## initially bare tetragonal SrTiO3(001), SrO-ended, after replacing 9.9 O per nm² by S, 1.21 nm² slab cell
RPBE//r2SCAN+rVV10 results
remark: the slab may be too thin; this coverage is unstable against its neighbours, or a lower structure was missed
shift of the vacuum level from the unmodified surface, relative to the potential deep in the slab: 3.16 eV

## Si(100)-(2×1), with one H on each dimer atom, reaction Si-H* + SiH2(NHtBu)2 → Si-SiH2(NHtBu)* + tBuNH2 (ligand exchange on a hydrogen-ended surface), 1.18 nm² cell
HSE06-D3(BJ)//r2SCAN+rVV10 results
remark: its k-points omit Γ, so the gap may be too wide
calculated E_gap (thin slab, incl. surface states, before reaction): 2.12 eV
vacuum-aligned highest occupied eigenvalue of the initial slab: -5.50 eV
position of the initial slab's lowest empty electronic state relative to E_vac: -3.38 eV
calculated E_LUMO − E_HOMO of the thin slab after the step (surface states counted, any volatile product removed): 2.13 eV
E_HOMO − E_vac of the slab after the reaction step with any gaseous product removed: -5.15 eV
energy of the slab's lowest unoccupied state relative to the vacuum level after reaction and removal of any gas-phase product: -3.03 eV